Crystal & Case & Method & Remark & Result \\
\hline
the reaction SiBr2I2* → SiBrI2* + Br* on Si-terminated tetragonal MoSi2(112) & - & r²SCAN+rVV10//rev-vdW-DF2 & the same calculation in rev-vdW-DF2 missed its lab check; an adsorbate has partly split; the barrier may be far too high, as the path may not begin at the reactant's lowest pose; the saddle is mainly another motion than the bond's breaking & activation energy (Ea) relative to the adsorbed reactant state 1.42 eV \\
amorphous oxide of In and Zn in the atomic ratio 5:1 & O atom (bonded to 4 In; 3.22 Å from the defect) at interstitial H (charge -1; as H on metal; nearest metals In at 1.8 Å, In at 2.6 Å, In at 2.7 Å, In at 3.0 Å and In at 3.1 Å) & r2SCAN & not checked against measurements; a learned potential made the glass; usually not the lowest form at this charge; without the cell's charged background, about 0.2 eV higher per unit of positive charge; with the core hole its sign may differ & O 1s binding energy shift in the initial-state approximation, relative to the O mean in the pristine film 0.61 eV; initial-state contribution to the O 1s binding energy shift, referenced to the same atom with no defect present -0.04 eV \\